Computed values

| Formula | Case | Method | Remark | Result |
|---|---|---|---|---|
| atomic Cl adsorbed on α-quartz SiO2(0001) with 9.7 geminal silanols per nm² | 0.70 adsorbates per nm² | r2SCAN+rVV10 | - | E_def(surface) 0.21 eV; adsorbate-surface interaction energy E_int at the adsorbed geometry -0.63 eV; change in nonlocal dispersion energy on adsorption -0.10 eV; change in zero-point energy upon adsorption 0.02 eV; highest harmonic ν̃ of the adsorbate 158 cm^-1 |
| adsorbed C2H4 on a bare monoclinic HfO2 (-111) surface | intact molecule, surface coverage 0.76 nm^-2 | r2SCAN+rVV10 | - | E_def(surface) 0.08 eV; adsorbate strain energy (distortion/interaction analysis) 0.01 eV; adsorbate-surface interaction energy E_int at the adsorbed geometry -0.75 eV; change in nonlocal dispersion energy on adsorption -0.22 eV; change in zero-point energy upon adsorption 0.06 eV; highest harmonic ν̃ of the adsorbate 3223 cm^-1 |
| BF3/a-Al2O3 (7.2 F nm⁻²) | intact molecule, surface coverage 0.90 nm^-2 | r2SCAN+rVV10 | one small patch, and a learned potential made the glass; the surface is metastable, as it has a lower form; a bond of the surface opens | E_def(surface) 2.88 eV; adsorbate strain energy (distortion/interaction analysis) 2.70 eV; adsorbate-surface interaction energy E_int at the adsorbed geometry -7.04 eV; change in nonlocal dispersion energy on adsorption -0.20 eV; change in zero-point energy upon adsorption 0.04 eV; highest harmonic ν̃ of the adsorbate 1333 cm^-1 |
| AlMe2(OiPr) adsorbed on Si(100)-(2×1), with one Cl on each dimer atom | intact molecule, surface coverage 0.85 nm^-2 | r2SCAN+rVV10 | at best metastable, as a reacted form is lower in r2SCAN+rVV10 | E_def(surface) 0.00 eV; adsorbate strain energy (distortion/interaction analysis) 0.01 eV; adsorbate-surface interaction energy E_int at the adsorbed geometry -0.48 eV; change in nonlocal dispersion energy on adsorption -0.32 eV |